First-principles data

RPBE run on InCu₄Mn in P6₃mc, (101̄0) surface plane finished: ΔE_ads(OH) at the RPBE level = -0.42 eV, RPBE ΔE_ads(*Cl) = -1.24 eV, RPBE adsorption energy of Cl relative to that of OH = -0.82 eV
RPBE run on InCu₄Hf in R3̄m, (0001) surface plane finished: ΔE_ads(OH) at the RPBE level = -0.40 eV, RPBE ΔE_ads(*Cl) = -1.32 eV, RPBE adsorption energy of Cl relative to that of OH = -0.92 eV
RPBE run on Rh₂GeSb in P2₁/c, (100) surface plane finished: ΔE_ads(OH) at the RPBE level = 0.49 eV